First-principles data

cubic HfAg3S4 in P-43m, #215
functional: HSE06 hybrid DFT
density of states within about 0.2 eV of the Fermi level: 0.605 states/eV per atom
shear modulus (Hill average): 9.82 GPa
Young's modulus (Hill average): 25.73 GPa
elastic constant C11: 48.43 GPa
elastic constant C12: 9.58 GPa
elastic constant C44: 5.99 GPa

monoclinic CaTl2I4 in C2/m, #12
functional: DFT-LDA
remark: doubtful: it includes the strain energy of another functional's geometry
energy of formation: -1.28 eV/atom

LaHg3Al in I4mm, +1% biaxial strain in the (001) plane, other dimensions held
functional: HSEsol
density of states within about 0.2 eV of the Fermi level: 0.331 states/eV per atom

YAsO3 in R3m
functional: r2SCAN meta-GGA
remark: doubtful
hole mass (harmonic mean over directions): 2.954 m_e